Calculated properties

## CoCu2 (P-3m1)
r2SCAN results
volume: 11.3 Å³ per atom